DFT results

We ran PBEsol ΔSCF on r²SCAN+rVV10 geometries on a Hf atom (in C3H9HfO3; bonded to 3 O, and to 3 O of the surface) of the adsorbed product of the step O-H* + Hf(OMe)4 → O-Hf(OMe)3* + MeOH on (0001)-oriented α-Al₂O₃ with its surface hydroxylated to 15.3 bridging OH per nm² (surface coverage 0.73 nm⁻²) (remark: its lab check passed, but had no case like this; its calibration, in a metal, may not carry over; the product may have lower forms; less sure for a transition metal in a compound) and found that its core-level Hf 4f7/2 binding energy (from the vacuum level of the adsorbate-free surface, calibrated to one measured line) is 19.57 eV. We ran PBEsol ΔSCF on r²SCAN+rVV10 geometries on a surface Hf atom (bonded to 6 O, and to O and C of the adsorbate; 0.9 Å below the adsorbate-free surface's top heavy atom) beside intact adsorbed CO2 on bare monoclinic HfO2(-111) (coverage 0.76 per nm²) (remark: its lab check passed, but had no case like this; its calibration, in a metal, may not carry over; less sure for a transition metal in a compound) and found that its core-level Hf 4f7/2 binding energy (from the vacuum level of the adsorbate-free surface, calibrated to one measured line) is 21.53 eV. We ran r²SCAN ΔSCF on r²SCAN+rVV10 geometries on a Hf atom (in Cl3H3HfO4Ta; bonded to 2 O and 3 Cl, and to O of the surface) of the adsorbed product of the step Ta-O-H* + HfCl4 → Ta-O-HfCl3* + HCl (earlier: TaCl5 binds at O-H and loses Cl as HCl, then H2O replaces the grafted group's Cl with OH, releasing HCl (four times)) on α-cristobalite SiO₂(101) surface with 4.9 single silanol groups per nm² (surface coverage 0.61 nm⁻²) (remark: its lab check passed, but had no case like this; its calibration, in a metal, may not carry over; the product may have lower forms; less sure for a transition metal in a compound) and found that its core-level Hf 4f7/2 binding energy (from the vacuum level of the adsorbate-free surface, calibrated to one measured line) is 22.89 eV. When a Hf atom (in C9H24HfN3; bonded to 3 N, and to 3 O of the surface) of the adsorbed product of the step O-H* + Hf(NEtMe)4 → O-Hf(NEtMe)3* + HNEtMe on hydroxylated β-Ga₂O₃(010) at a terminal OH coverage of 5.8 nm⁻² and a bridging OH coverage of 5.8 nm⁻² (surface coverage 0.73 nm⁻²) is calculated with PBEsol ΔSCF on r²SCAN+rVV10 geometries (remark: its lab check passed, but had no case like this; its calibration, in a metal, may not carry over; the product may have lower forms; less sure for a transition metal in a compound), the core-level Hf 4f7/2 binding energy (from the vacuum level of the adsorbate-free surface, calibrated to one measured line) is 19.65 eV.